Calculated properties

| crystal | space group | system | method | remark | log10 of the vacancy concentration per host atom required to trap 50% of the S at 100 °C | log10 of the vacancy concentration per host atom required to trap 50% of the S at 400 °C | log10 of the vacancy concentration per host atom required to trap 50% of the S at 800 °C |
|---|---|---|---|---|---|---|---|
| tetragonal tantalum (Ta) | P4_2/mnm, No. 136 | bound vacancy–sulfur pair, lowest in energy of the symmetry-distinct Ta sites | r2SCAN+rVV10 on rescaled r2SCAN geometries | not checked against measurements; includes the vacancy's move to another kind of site | -45.0 | -25.2 | -16.0 |